DFT results

1. orthorhombic Co1 S1 Se1 Zn1 (space group I212121, #24): a study of an altermagnet's splitting in HSE06 (with r²SCAN's k-mesh correction) HSE06 mean altermagnetic band splitting 0.102 eV
2. orthorhombic vanadium phosphorus triselenide (VPSe3) (space group Cmc21, #36): a study of an altermagnet's splitting in HSE06 (with r²SCAN's k-mesh correction) (remark: from a coarse k-mesh) HSE06 mean altermagnetic band splitting 0.007 eV
3. KNiPO4 (space group Pna21): a study of an altermagnet's splitting in HSE06 (with r²SCAN+U's k-mesh correction) (remark: from a coarse k-mesh) HSE06 mean altermagnetic band splitting 0.012 eV
4. rutile-type vanadium(II) fluoride: a test of r²SCAN+U+rVV10's magnetic order (no splitting calculated) HSE06 mean altermagnetic band splitting 0.000 eV
5. SrReO3 (space group Imma): HSE06 HSE06 mean altermagnetic band splitting 0.020 eV
6. CoMn2O6 (space group P42/mnm): a study of an altermagnet's splitting in HSE06 (with r²SCAN's k-mesh correction) HSE06 mean altermagnetic band splitting 0.053 eV
7. Na2MnCl4 (space group Pbam): a study of an altermagnet's splitting in HSE06 (with r²SCAN+U+rVV10's k-mesh correction) HSE06 mean altermagnetic band splitting 0.003 eV
8. tetragonal Mo1 O4 Ta1 (space group I41md, #109): a study of an altermagnet's splitting in HSE06 (with r²SCAN's k-mesh correction) HSE06 mean altermagnetic band splitting 0.109 eV
9. MnFeO2(OH)2 (space group Cc): a study of an altermagnet's splitting in HSE06 (with r²SCAN+U's k-mesh correction) HSE06 mean altermagnetic band splitting 0.079 eV
10. orthorhombic cobalt tellurite (CoTeO3) (space group Pnma, #62): a study of an altermagnet's splitting in HSE06 (with r²SCAN+U's k-mesh correction) HSE06 mean altermagnetic band splitting 0.025 eV
11. CrVO4-type vanadium(III) phosphate (space group Cmcm, #63): a test of r²SCAN's magnetic order (no splitting calculated) HSE06 mean altermagnetic band splitting 0.000 eV
12. orthorhombic Br4 Co1 Li2 (space group Cmmm, #65): a test of r²SCAN+U's magnetic order (no splitting calculated) HSE06 mean altermagnetic band splitting 0.000 eV
13. orthorhombic barium monoferrite (BaFe2O4) (space group Ama2, #40): a study of an altermagnet's splitting in HSE06 (with r²SCAN+U's k-mesh correction) HSE06 mean altermagnetic band splitting 0.020 eV
14. monoclinic F7 Mn1 V1 (space group C2/m, #12): a test of r²SCAN+U's magnetic order (no splitting calculated) HSE06 mean altermagnetic band splitting 0.000 eV
15. tetragonal Co2 F1 O4 P1 (space group I41/amd, #141): a study of an altermagnet's splitting in HSE06 (with r²SCAN+U's k-mesh correction) HSE06 mean altermagnetic band splitting 0.093 eV
16. Mg4Co2GeO8 (space group P3m1): a test of r²SCAN+U's magnetic order (no splitting calculated) HSE06 mean altermagnetic band splitting 0.000 eV
17. Sr2OsO5 (space group C2/c): a study of an altermagnet's splitting in HSE06 (with r²SCAN's k-mesh correction) (remark: from a coarse k-mesh) HSE06 mean altermagnetic band splitting 0.021 eV
18. LiMoF4 (space group P21/c): a study of an altermagnet's splitting in HSE06 (with r²SCAN+U's k-mesh correction) HSE06 mean altermagnetic band splitting 0.016 eV
19. MgMnTe2 (space group Pnnm): a study of an altermagnet's splitting in HSE06 (with r²SCAN+rVV10's k-mesh correction) HSE06 mean altermagnetic band splitting 0.098 eV
20. monoclinic F3 O1 Os1 (space group Cc, #9): a study of an altermagnet's splitting in HSE06 (with r²SCAN+rVV10's k-mesh correction) HSE06 mean altermagnetic band splitting 0.071 eV
21. Cr2ReO6 (space group P42/mnm): a test of r²SCAN's magnetic order (no splitting calculated) HSE06 mean altermagnetic band splitting 0.000 eV
22. orthorhombic Al1 O4 Ru1 (space group Pnc2, #30): a test of r²SCAN's magnetic order (no splitting calculated) HSE06 mean altermagnetic band splitting 0.000 eV
23. La3RuO4N2 (space group Pc): a test of r²SCAN's magnetic order (no splitting calculated) HSE06 mean altermagnetic band splitting 0.000 eV
24. tetragonal Cl1 Cr1 F2 (space group P42/mnm, #136): a study of an altermagnet's splitting in HSE06 (with r²SCAN+U's k-mesh correction) HSE06 mean altermagnetic band splitting 0.200 eV
25. monoclinic H1 K1 O6 Os2 (space group Cc, #9): a study of an altermagnet's splitting in HSE06 (with r²SCAN+rVV10's k-mesh correction) HSE06 mean altermagnetic band splitting 0.072 eV
26. tetragonal Be1 Co1 O2 (space group I-42d, #122): a study of an altermagnet's splitting in HSE06 (with r²SCAN's k-mesh correction) (remark: from a coarse k-mesh) HSE06 mean altermagnetic band splitting 0.012 eV
27. monoclinic F6 Fe1 Mn1 (space group C2, #5): a test of r²SCAN+U's magnetic order (no splitting calculated) HSE06 mean altermagnetic band splitting 0.000 eV
28. orthorhombic H3 K1 Mn1 (space group Cmcm, #63): a test of r²SCAN's magnetic order (no splitting calculated) HSE06 mean altermagnetic band splitting 0.000 eV
29. monoclinic Co1 F4 Li1 (space group P21/c, #14): a test of r²SCAN's magnetic order (no splitting calculated) HSE06 mean altermagnetic band splitting 0.000 eV
30. NaFeF3 (space group Pnma): a study of an altermagnet's splitting in HSE06 (with r²SCAN+rVV10's k-mesh correction) (remark: from a coarse k-mesh) HSE06 mean altermagnetic band splitting 0.003 eV
31. Li2CrO2F (space group P-3m1): a test of r²SCAN+U's magnetic order (no splitting calculated) HSE06 mean altermagnetic band splitting 0.000 eV
32. monoclinic Co1 Dy2 O6 Tc1 (space group P21/m, #11): a study of an altermagnet's splitting in HSE06 (with r²SCAN's k-mesh correction) (remark: from a coarse k-mesh) HSE06 mean altermagnetic band splitting 0.022 eV